HSE06 hybrid DFT gives KNa3Au2As2 (Pm) a calculated band gap of 0.94 eV.